Computed values

When V_Ga + H near the SiO₂/GaN interface (polar faces) (3.3 Å into the GaN from interface 1, the Ga face, (0001), of GaN against SiO2) is calculated with r2SCAN meta-GGA (remark: one site in one model; the same calculation in HSE06 missed its lab check), the transition level above valence band of GaN (0/-1) is 0.54 eV and the transition level above valence band of GaN (-1/-2) is 1.21 eV.
When a V_N–F complex near the Si₃N₄/polar GaN interface (5.1 Å into the amorphous Si3N4 from interface 1, the Ga face, (0001), of GaN against Si3N4) is calculated with r2SCAN meta-GGA (remark: one site in one model; one charge is only metastable; the same calculation in HSE06 missed its lab check), the transition level above valence band of GaN (+2/+1) is 3.15 eV.
When an interstitial O atom near the interface of Al₂O₃ with GaN(0001) (3.8 Å into the amorphous Al2O3 from interface 1, the Ga face, (0001), of GaN against Al2O3, bonded to 2 Al + 1 Ga at charge 0, bonded to 2 Al + 1 Ga at charge -2) is calculated with r2SCAN meta-GGA (remark: one site in one model; includes a wider rearrangement of the stack; the defect moves or rebonds away from this site; the same calculation in HSE06 missed its lab check), the transition level above valence band of GaN (0/-2) is 0.35 eV.